DFT results

Compound, Symmetry, Case, Method, Result
Sr2GaSbO6, I4/m, -, r2SCAN, formation energy -2.46 eV per atom
Mg3MnTe4, "P-43m, No. 215", -, r2SCAN, net spin moment 0.00 μB per atom
Cu2HgSiSeS3, "Cm, No. 8", (001) facet, r2SCAN, surface energy γ 0.34 J/m^2
Ba3O2Cl, P-3m1, -, r2SCAN, "r2SCAN electron-phonon resistivity at 300 K in the lowest-resistivity direction 46.10 uOhm cm; ρ_max/ρ_min over crystal directions in r2SCAN 3.93; ρph(77 K) from Ziman's formula with r2SCAN 10.07 uOhm cm; phonon-limited temperature coefficient of resistivity α (r2SCAN, 300 K) 0.362 % per K; r2SCAN Drude scattering time τ at 300 K 8.4 fs; unscreened plasma frequency ωp from the r²SCAN functional 3.07 eV"